DFT results

r2SCAN+SOC run on Ga3AlN2As2 in Cm finished: DOS within ~0.2 eV of E_F = 0.101 states/eV per atom
r2SCAN meta-GGA run on In6GaSn2 in C2/m (remark: doubtful) finished: DOS within ~0.2 eV of E_F = 0.401 states/eV per atom
HSE06 hybrid DFT run on Nb3VN4 in P3m1 finished: DOS within ~0.2 eV of E_F = 0.234 states/eV per atom
HISS run on Rb4Hg2O in C2/m, (110) surface, film thickness 12.3 Å finished: DOS within ~0.2 eV of E_F = 0.384 states/eV per atom
SOGGA run on SnTe5, (100) film, about 11 Å thick, with Se for the outermost Te finished: DOS within ~0.2 eV of E_F = 0.525 states/eV per atom
r2SCAN meta-GGA run on BaSrPt in P3m1 finished: DOS within ~0.2 eV of E_F = 0.409 states/eV per atom
HSE06 hybrid DFT run on CaCo4Sn6 in I-42m, (001) surface, 13.9 Å film finished: DOS within ~0.2 eV of E_F = 0.408 states/eV per atom
DFT (PBEsol) run on SnSi3CGe3 in Amm2, (010) surface, film thickness 16.5 Å (remark: doubtful: the cells may differ in a second way, such as a distortion that only some of them made, so their differences needn't come from the stated change) finished: DOS within ~0.2 eV of E_F = 0.287 states/eV per atom
HSEsol+SOC run on Sc3BC3, thin (110)-oriented layer, around 12 Å in thickness, indices relative to the ordered structure's axes, outermost Sc exchanged for Mg finished: DOS within ~0.2 eV of E_F = 0.264 states/eV per atom
r2SCAN meta-GGA run on Sr2Au2Bi in Cmmm, (110) surface, film thickness 9.0 Å finished: DOS within ~0.2 eV of E_F = 0.296 states/eV per atom
vdW-DF3-opt2 run on HfIr2Zn in Fm-3m, (110) surface, film thickness 8.8 Å finished: DOS within ~0.2 eV of E_F = 0.468 states/eV per atom
r2SCAN meta-GGA run on MoIr2, thin (001)-oriented layer, ~11 Å slab cut parallel to the {0001} planes of the hexagonal parent structure finished: DOS within ~0.2 eV of E_F = 0.849 states/eV per atom
r2SCAN meta-GGA run on Ti5Mo3 in P4/mmm, (110) surface, film thickness 4.5 Å finished: DOS within ~0.2 eV of E_F = 1.063 states/eV per atom
rev-vdW-DF2 run on La3Pt3P2 in Cmcm, (010) surface, 11.0 Å film finished: DOS within ~0.2 eV of E_F = 0.500 states/eV per atom
r2SCAN meta-GGA run on Ag3Te in P63/mmc finished: DOS within ~0.2 eV of E_F = 0.149 states/eV per atom
HSE06 hybrid DFT run on Mg2Y3Au3Zn in Amm2 finished: DOS within ~0.2 eV of E_F = 0.585 states/eV per atom
r2SCAN meta-GGA run on ordered LaGa0.8Al0.2 in P4/mmm finished: DOS within ~0.2 eV of E_F = 0.465 states/eV per atom
DFT (PBEsol) run on Y3Sc7 in C2/m, (100) surface, film thickness 8.3 Å finished: DOS within ~0.2 eV of E_F = 2.020 states/eV per atom
DFT (PBEsol) run on WIrCo2 in Cmcm, (110) surface, film thickness 9.1 Å finished: DOS within ~0.2 eV of E_F = 0.886 states/eV per atom, spin polarization P close to the Fermi level = -6.49 %, maximum site-projected spin moment = 1.025 μB
DFT-LDA run on Ni2CuAl4 in R-3m, (10-11) surface, film thickness 10.4 Å finished: DOS within ~0.2 eV of E_F = 0.465 states/eV per atom
HSE12 run on Sr4GaBi in C2/c, (110) surface, 15.1 Å film (remark: doubtful: a label or description may not fit the structure that was computed) finished: DOS within ~0.2 eV of E_F = 0.338 states/eV per atom
DFT (PBEsol) run on BaAuZnIn in R3m, (11-20) surface, film thickness 6.8 Å (remark: doubtful) finished: DOS within ~0.2 eV of E_F = 0.733 states/eV per atom
BEEF-vdW run on D019 TiCo3 in P63/mmc, (10-10) surface, film thickness 8.7 Å (remark: doubtful) finished: DOS within ~0.2 eV of E_F = 1.310 states/eV per atom, spin polarization P close to the Fermi level = -61.27 %, maximum site-projected spin moment = 1.518 μB
HSE06 hybrid DFT run on MgPdGa in Pnma, (100) surface, 5.8 Å film finished: DOS within ~0.2 eV of E_F = 0.390 states/eV per atom